First-principles data

- gas-phase dissociative electron attachment e⁻ + Rh(MeCp)(C2H4)2 → Rh(C2H4)2 + MeCp⁻: ωB97M-V//ωB97X-D3(BJ) (remark: not checked against measurements) 0 K thermochemical threshold energy 1.71 eV
- gas-phase dissociative electron attachment e⁻ + Zn(OiPr)2 → Zn(OiPr)⁻ + OiPr: ωB97M-V//ωB97X-D3(BJ) (remark: not checked against measurements) 0 K thermochemical threshold energy 1.92 eV